Calculated properties

Calculations on a (101) slab of tetragonal BaSc4Al5 in P4/mmm, no. 123 (13.6 Å thick) with DFT (PBEsol) yield a computed band gap of 0.00 eV.
With r²SCAN+SOC, we obtain for rhombohedral TaNb2WC4 in R3m, no. 160 a density of states within about 0.2 eV of the Fermi level of 0.337 states/eV per atom.
With DFT (PBEsol), we obtain for Sb substituting for P in Rb2K2HgP2 in R-3m (1 in 8) a substitution energy of -0.12 eV.
Calculations on Y replacing Th (YTh) in rhombohedral ThOI2 in R3m, no. 160 (1/7 substitution) with r²SCAN+rVV10+SOC yield a computed widest gap near the Fermi level of 1.524 eV and a computed gap between filled and empty levels of 0.000 eV.
With r2SCAN meta-GGA, we obtain for Bi replacing Pd (BiPd) in orthorhombic Pd2B in Pnnm, no. 58 (1/16 substitution) a substitution energy of 2.92 eV.
Calculations on orthorhombic Ta3VCo2 in Fmm2, no. 42 with DFT (PBEsol) yield a volume of 14.4 Å³ per atom.
With DFT (PBEsol), we obtain for Ir3Co in Imm2 a magnetic moment of 0.61 μB per atom.
With HSE06 hybrid DFT, we obtain for a (100) slab of monoclinic PdAuAg4 in C2/m, no. 12 (8.5 Å thick) a work function of 3.95 eV.
With optPBE-vdW, we obtain for a (111) slab of cubic Ni8N in Fm-3m, no. 225 (16.4 Å thick) (remark: doubtful: it includes the strain energy of another functional's geometry) a surface energy of 1.99 J/m².
Calculations on a (11-20) slab of trigonal NaAgCdSe2 in P3m1, no. 156 (8.7 Å thick) with DFT (PBEsol) yield an electron affinity of 3.83 eV.
With rVV10, we obtain for a neutral Ge-on-Se antisite (GeSe) (site 1 of 5) in trigonal ordered Sn0.6Ge0.4Se2 in P-3m1, no. 164 (supercell of 45 atoms) a density of states within about 0.4 eV of the Fermi level of 0.460 states/eV per atom.
With r2SCAN meta-GGA, we obtain for a (001) slab of cubic TiAs in P213, no. 198 (12.5 Å thick) a work function of 4.34 eV.
With HSE06 hybrid DFT, we obtain for rhombohedral Ag12In6Sn in R-3, no. 148 a density of states within about 0.4 eV of the Fermi level of 0.279 states/eV per atom.
Calculations on Br replacing O (BrO) in scheelite HfGeO4 (1/16 substitution) with BEEF-vdW yield a net spin moment of the cell of 1 μB and a largest spin moment on one atom of 0.305 μB.
With MS1, we obtain for As replacing Se (AsSe) (site 1 of 2) in monoclinic ordered In2S1.5SeTe0.5 in Cm, no. 8 (1/6 substitution) (remark: doubtful: it includes the strain energy of another functional's geometry) a substitution energy of 1.74 eV.
Calculations on monoclinic Li2Cu2In8AsP3S8 in Pm, no. 6 with HSE06 hybrid DFT yield a computed band gap of 1.30 eV.